Formula & Symmetry & Method & Unit-cell edge length a [Å] & Lattice constant b [Å] & Lattice parameter c [Å] \\
\hline
MgSiP₂O₈ & Amm2 & r2SCAN meta-GGA & 5.687 & 6.159 & 6.929 \\